Computed values

Task: estimate the RPBE//rev-vdW-DF2 result for the reaction MoO2Br2* → MoOBr2* + O* on Si-terminated Mo3Si(110) precovered with 8.9 Si per nm² (1.35 nm² cell).
Answer: barrier height from the adsorbed reactant to the transition state 0.20 eV, TS energy vs. gas-phase reactant -0.71 eV and TS energy shift, covered minus clean surface, gas-referenced -0.09 eV

Task: estimate the RPBE//r2SCAN+rVV10 result for the reaction O-BCl(OH)* + H2O → O-B(OH)2* + HCl (co-reactant's ligand exchange; following O-H* + BCl3 → O-BCl2* + HCl and then O-BCl2* + H2O → O-BCl(OH)* + HCl; the grafted B is bonded to one O of the surface) on OH-terminated α-cristobalite SiO2(101) with 4.9 OH nm⁻² as single silanols (cell area 1.63 nm²) (remark: not checked against measurements).
Answer: pre-reaction adsorption energy (negative = energetically favorable) -0.38 eV, E_rxn (non-interacting reactants to non-interacting products) -0.37 eV, ΔE (separated reactants → adsorbed products, before desorption) -0.47 eV and energy required to desorb the gaseous product 0.10 eV

Q: What does B3LYP-D4/C-PCM give for the second intermediate along the pathway by which H3PO4 breaks the Sn–O bond of Sn(OH)3-OSn(OH)3 (a cluster representing SnO2) in water (2 further explicit waters, etchant at 1 mol/L, a path on which the metal first binds the new group; at this point: with the bond whole and a new group other than water on the metal)?
A: The Sn–O(leaving group) distance is 2.167 Å.

Q: What does HSE06 on r2SCAN geometries give for a Ga atom (bonded to 4 O; 3.91 Å from the defect) at an O vacancy holding two H (charge 0; as two H on metals; the missing O was bonded to 2 Ga and 1 Zn; nearest metals Ga at 1.7 Å, Ga at 2.9 Å, Ga at 3.1 Å, Zn at 3.6 Å and Ga at 3.7 Å) in a-GaZnO (Ga:Zn = 1:1) (remark: such values missed their lab check; a learned potential made the glass; includes a lasting rearrangement of the glass)?
A: The ⁷¹Ga NMR quadrupolar coupling parameter C_Q is -12.6 MHz.

Task: estimate the r2SCAN+rVV10 result for a ferroelectric Pca2_1 Hf0.5Zr0.5O2(111) film sandwiched between Ru(0001) electrodes under short-circuit conditions (N = 6 cation planes, ordered solid solution, hcp Ru coherently strained to the film, abrupt single-domain slab, P measured from cubic Fm-3m fluorite, one monolayer of Ta in place of the top electrode's first plane, polarized toward the top interface) (remark: not checked against measurements; the film became distorted at an interface).
Answer: zero-field out-of-plane polarisation of the structure at the film centre, referenced to the cubic fluorite phase 25.9 μC/cm², electric flux density at the center of the film 24.2 μC/cm², mid-film strain along the film normal, referenced to bulk with identical in-plane lattice constants 0.2 % and mean out-of-plane polar shift between the cation and anion sublattices in the bulk 0.17 Å

Task: estimate the r2SCAN ΔSCF on r2SCAN+rVV10 geometries result for a C atom (in C6H19HfN3; bonded to 3 H and N; C-N 1.47 Å; one of 2 alike) of reacted Hf(NMe2)4 (split into C6H19HfN3 (with H from the slab, on Hf and O) and C2H7N (with H from the slab, with no bond to the surface)) on (-111)-oriented monoclinic HfO2 with a hydroxylated surface holding 2.3 terminal OH, 2.3 bridged OH and 2.3 H2O per square nanometre (surface concentration Γ = 0.76 nm⁻²) (remark: its lab check passed, but had no case like this; other products may be lower).
Answer: C 1s BE (vs. E_vac of the adsorbate-free surface, one-point calibration to experiment) 291.28 eV

Task: estimate the harmonic transition-state theory on RPBE//rev-vdW-DF2 result for the HCOOH* → HCO* + OH* step on acac-precovered Mo(110) (2.3 acac nm⁻²) (1.75 nm² cell, acac: acetylacetonate) (remark: the layer has a lower arrangement that the search missed; the reactant is unbound in this method, so this means little).
Answer: log₁₀ of the forward rate constant kf (s⁻¹) at 200 °C 6.2, log₁₀ of the forward rate constant kf (s⁻¹) at 300 °C 7.4 and log₁₀ of the forward rate constant kf (s⁻¹) at 400 °C 8.2

Q: What does DFT-r2SCAN give for an O atom (bonded to 1 In and 3 Zn; 2.98 Å from the defect) at an O vacancy holding one H (charge -1; as H on metal; the missing O was bonded to 2 In and 2 Zn; nearest metals In at 1.9 Å, Zn at 2.1 Å, Zn at 2.1 Å, In at 2.2 Å and Zn at 3.5 Å) in a-InZnO (In:Zn = 1:2) (remark: such values missed their lab check; a learned potential made the glass; it may ionize in a larger cell; metals trap two of the electrons, and in HSE06 such forms are almost never as stable as charge +1; the sign means little, as η is near 1)?
A: The ¹⁷O quadrupolar coupling constant C_Q is -1.69 MHz and the electric field gradient asymmetry parameter is 0.91.

Task: estimate the DFT-r2SCAN result for the Cl–Ge complex (Cl_{O}–Ge_{Zr}) in m-ZrO2 (O site (3 × Zr, 2.05–2.16 Å), q = -1) (remark: such values missed their lab check).
Answer: initial-state O 1s ΔBE referenced to the defect-free host (1 atom, distance to defect center 2.3 Å, algebraic minimum over 2 nonequivalent sites at that distance) -0.41 eV, O 1s BE shift vs. defect-free bulk in the initial-state approximation (single atom 2.3 Å from the defect centre, higher-valued of 2 environments at this distance) 0.05 eV, initial-state O 1s BE shift vs. pristine bulk (one atom, 2.5 Å from defect center) -0.63 eV, initial-state O 1s BE shift vs. pristine bulk (one atom, 2.6 Å from defect center) -0.72 eV, initial-state O 1s BE shift vs. pristine bulk (one atom, 3.0 Å from defect center) -0.31 eV and initial-state O 1s BE shift vs. pristine bulk (one atom, 3.2 Å from defect center) 0.05 eV

Task: estimate the DFT-PBEsol result for randomly distributed substitutional Pt on Co sites in CoSi2 in Fm-3m, no. 225 (c = 2.9/100 per lattice site, or 9% relative to Co sites only).
Answer: typical spacing from one platinum atom to the closest other platinum atom 3.83 Å, typical separation of Pt from its nearest Co neighbour 3.77 Å, typical separation of Pt from its nearest Si neighbour 2.44 Å, typical spacing from one cobalt atom to the closest other cobalt atom 3.74 Å, typical separation of Co from its nearest Si neighbour 2.28 Å and typical spacing from one silicon atom to the closest other silicon atom 2.60 Å

Q: What does ωB97M-V//ωB97X-D3(BJ) give for the gas-phase oxygen transfer RuH2(PF3)3 + N2O → RuH2(O)(PF3)3 + N2 (remark: this method missed its lab check on activation energies; a far lower saddle may exist)?
A: The enthalpy of the activated complex at 298 K relative to the separated-reactant asymptote (triplet route, elementary step 2 of 2) is 126.5 kJ mol⁻¹.

Task: estimate the RPBE result for a Si dangling bond (backed by two Si and one O) near the interface of HfO2/SiO2 on Si(001) (model 2) (0.5 Å into the Si from interface 1, the upper (001) face of Si against SiO2, total charge 0, reaction: Si• + NH3 → Si-NH2 + H) (remark: one path at one site in one model; the bonds that change differ from those named; the released atom ends up bonded, not free; not checked against measurements).
Answer: backward barrier 1.18 eV

Q: What does r2SCAN on HSE06 geometries give for the Mg–Zn complex (Mg_{Al}–Zn_{Al}) in alpha-Al2O3 (q = +1, S = 3/2, approximately C1 symmetry)?
A: The total aluminum spin population is -0.05 electrons, the total magnesium spin population is 0.00 electrons, the total oxygen spin population is 2.87 electrons and the total zinc spin population is 0.18 electrons.

Q: What does DFT-r2SCAN give for the Σ3 (111) symmetric tilt grain boundary about [1-10] in f.c.c. Ag (12-site bicrystal supercell, smallest width 2.9 Å, 14 Å between boundaries, stretched along the boundary normal at 0 K with lateral dimensions fixed, 450 eV energy cutoff) (remark: not checked against measurements; usually a few % past an instability)?
A: The σ_ideal (peak normal tensile stress) is 13.1 GPa.

Task: estimate the DFT-PBEsol result for rock-salt-structured SrO with Sr-site Be substitution (4 in 16 f.u.) (stress-free P1 structure, one SQS configuration, axes of the pseudocubic cell with a ≤ b ≤ c) (remark: the same calculation in r2SCAN+rVV10 missed its lab check).
Answer: soft-mode frequency along the a axis 236 cm^-1, soft-mode wavenumber along b 236 cm^-1, c-axis soft-mode frequency 169 cm^-1, fractional soft-mode contribution to ε_ion along a 0.09, Δε_soft/ε_ion along b 0.08 and ratio of the soft-mode dielectric strength to the ionic permittivity along c 0.11

Task: estimate the rev-vdW-DF2 result for CH3CH(CH3)NCHCH3* → CH3CH(CH3)NCCH3* + H* on the Al-terminated Ni2Al3(10-11) surface (remark: this method missed its lab check).
Answer: barrier height from the adsorbed reactant to the transition state 0.51 eV and TS energy vs. gas-phase reactant -1.73 eV